DFT results

compound  space group  system  functional  remark  result
TiMoN$_2$  P6$_3$/mmc, No. 194  -  GGA-PBEsol  -  near-Fermi-level density of states (DOS, window half-width ≈ 0.2 eV) 0.590 states/eV per atom
HfVB$_2$  Pmn2$_1$, No. 31  -  GGA-PBEsol  -  near-Fermi-level density of states (DOS, window half-width ≈ 0.2 eV) 0.409 states/eV per atom
Hf2ZrC2N  P3m1  +2.4% biaxial strain in the (0001) plane, other dimensions held  RPBE  -  near-Fermi-level density of states (DOS, window half-width ≈ 0.2 eV) 0.176 states/eV per atom
FeMn2Ni3  P4mm  -  DFT-LDA  doubtful  near-Fermi-level density of states (DOS, window half-width ≈ 0.2 eV) 1.479 states/eV per atom; spin polarisation near the Fermi level -5.92 %; largest on-site spin moment 1.613 μB
TaNbRu$_5$Co  Immm, No. 71  +3% uniaxial strain along [100]  GGA-PBEsol  -  near-Fermi-level density of states (DOS, window half-width ≈ 0.2 eV) 1.208 states/eV per atom
In$_2$NP  R3m, No. 160  -  rSCAN  -  near-Fermi-level density of states (DOS, window half-width ≈ 0.2 eV) 0.100 states/eV per atom
ε-TaN  P$\bar{6}$2m, No. 189  +0.75% biaxial strain in the (10-10) plane  r2SCAN+rVV10  -  near-Fermi-level density of states (DOS, window half-width ≈ 0.2 eV) 0.087 states/eV per atom
VN  P6$_3$mc, No. 186  at 8 GPa  r2SCAN+SOC  -  near-Fermi-level density of states (DOS, window half-width ≈ 0.2 eV) 0.433 states/eV per atom; average electron speed at the Fermi level 2.405 10⁵ m/s
PtSi$_4$  P4/nbm, No. 125  -1.5% uniaxial strain along [100]  GGA-PBE  doubtful: the k-mesh, or the interpolation on it, may be too coarse  near-Fermi-level density of states (DOS, window half-width ≈ 0.2 eV) 0.289 states/eV per atom
Fe2SbCl  -  sheet  GGA-PBE  -  near-Fermi-level density of states (DOS, window half-width ≈ 0.2 eV) 0.403 states/eV per atom; spin polarisation near the Fermi level 23.12 %; largest on-site spin moment 2.491 μB
PtNi$_3$Ga$_4$  R3, No. 146  +0.5% biaxial strain in the (0001) plane  GGA-PBEsol  -  near-Fermi-level density of states (DOS, window half-width ≈ 0.2 eV) 0.328 states/eV per atom
Ti$_3$Co$_3$Ge$_2$Si  P$\bar{6}$, No. 174  -  RPBE  -  near-Fermi-level density of states (DOS, window half-width ≈ 0.2 eV) 0.814 states/eV per atom
Mn$_2$AlP$_3$  P$\bar{6}$m2, No. 187  at 9 GPa  GGA-PBEsol  -  near-Fermi-level density of states (DOS, window half-width ≈ 0.2 eV) 0.727 states/eV per atom
Ca2Pb3Sn3  P-4m2  -1.5% biaxial strain in the (001) plane  GGA-PBEsol  doubtful  near-Fermi-level density of states (DOS, window half-width ≈ 0.2 eV) 0.445 states/eV per atom
Pt  Im-3m  -  GGA-PBEsol  -  near-Fermi-level density of states (DOS, window half-width ≈ 0.2 eV) 0.999 states/eV per atom; average electron speed at the Fermi level 6.640 10⁵ m/s
In4NAsSb2  R3m  -  r2SCAN meta-GGA  -  near-Fermi-level density of states (DOS, window half-width ≈ 0.2 eV) 0.177 states/eV per atom
MgAgCdSn  F$\bar{4}$3m, No. 216  -  GGA-PBEsol  -  near-Fermi-level density of states (DOS, window half-width ≈ 0.2 eV) 0.476 states/eV per atom; average electron speed at the Fermi level 10.53 10⁵ m/s
TaNbN$_2$  P$\bar{6}$m2, No. 187  -  GGA-PBE  -  near-Fermi-level density of states (DOS, window half-width ≈ 0.2 eV) 0.069 states/eV per atom; Hill-averaged shear modulus G$_H$ 232.3 GPa; E$_{VRH}$ 563.6 GPa; single-crystal elastic constant C11 610.5 GPa; single-crystal elastic constant C12 200.7 GPa; single-crystal elastic constant C13 133.4 GPa
Sn$_3$Si$_7$  R3m, No. 160  -  GGA-PBEsol  -  near-Fermi-level density of states (DOS, window half-width ≈ 0.2 eV) 0.064 states/eV per atom
SnCdS$_2$  P4/mmm, No. 123  +1% uniaxial strain along [100]  GGA-PBEsol  -  near-Fermi-level density of states (DOS, window half-width ≈ 0.2 eV) 0.189 states/eV per atom; average electron speed at the Fermi level 6.659 10⁵ m/s; E$_{strain}$ 0.312 meV per atom; σ$_{uniaxial}$ (tensile > 0) 0.581 GPa
Sc$_2$FeAl$_3$  R$\bar{3}$m, No. 166  on the lattice of Lu2FeAl3  LDA (VWN)  -  near-Fermi-level density of states (DOS, window half-width ≈ 0.2 eV) 1.009 states/eV per atom; spin polarisation near the Fermi level -18.47 %; largest on-site spin moment 1.910 μB
TiCu  P$\bar{6}$m2, No. 187  -  GGA-PBEsol  -  near-Fermi-level density of states (DOS, window half-width ≈ 0.2 eV) 1.072 states/eV per atom; average electron speed at the Fermi level 2.932 10⁵ m/s
ZrHfN$_2$  P4/mmm, No. 123  -  revPBE  -  near-Fermi-level density of states (DOS, window half-width ≈ 0.2 eV) 0.301 states/eV per atom; average electron speed at the Fermi level 10.38 10⁵ m/s
cubic ZrN  -  -  MS2  -  near-Fermi-level density of states (DOS, window half-width ≈ 0.2 eV) 0.332 states/eV per atom; average electron speed at the Fermi level 10.22 10⁵ m/s
NiGe  F$\bar{4}$3m, No. 216  -  DFT-LDA  -  near-Fermi-level density of states (DOS, window half-width ≈ 0.2 eV) 0.494 states/eV per atom; average electron speed at the Fermi level 8.259 10⁵ m/s; relative energy E$_{rel}$ (reference: Pnma structure) 689.9 meV per atom
hcp Tc  P63/mmc  -  vdW-DF-C09  -  near-Fermi-level density of states (DOS, window half-width ≈ 0.2 eV) 1.014 states/eV per atom; average electron speed at the Fermi level 5.393 10⁵ m/s; Drude plasma energy ħω_p averaged over directions 8.370 eV; ħω_p,ab 7.788 eV; Drude plasma frequency for light polarized along c 9.425 eV; ⟨ρλ⟩ (orientational average) 4.792 10⁻¹⁶ Ω m²
Pt3SeS5  P3m1  +3% biaxial strain in the (0001) plane  r2SCAN meta-GGA  doubtful  near-Fermi-level density of states (DOS, window half-width ≈ 0.2 eV) 0.081 states/eV per atom
SnVH$_3$  Cmcm, No. 63  -  GGA-PBE  -  near-Fermi-level density of states (DOS, window half-width ≈ 0.2 eV) 0.361 states/eV per atom; spin polarisation near the Fermi level 40.02 %; largest on-site spin moment 1.344 μB
α-WP$_2$  -  -1.2% uniaxial strain along [001]  GGA-PBE  -  near-Fermi-level density of states (DOS, window half-width ≈ 0.2 eV) 0.315 states/eV per atom; E$_{strain}$ 2.045 meV per atom; σ$_{uniaxial}$ (tensile > 0) -3.413 GPa
WC-type WN  -  +1.5% biaxial strain in the (0001) plane  GGA-PBE  -  near-Fermi-level density of states (DOS, window half-width ≈ 0.2 eV) 0.515 states/eV per atom; average electron speed at the Fermi level 6.927 10⁵ m/s; E$_{strain}$ 8.270 meV per atom; half-trace of the in-plane stress tensor (compression negative) 9.042 GPa
NiCu  P$\bar{6}$m2, No. 187  -  DFT-LDA  doubtful  near-Fermi-level density of states (DOS, window half-width ≈ 0.2 eV) 1.181 states/eV per atom
CoCuAl3  P3m1  -2% biaxial strain in the (11-20) plane  GGA-PBEsol  -  near-Fermi-level density of states (DOS, window half-width ≈ 0.2 eV) 0.274 states/eV per atom; half-trace of the in-plane stress tensor (compression negative) -6.404 GPa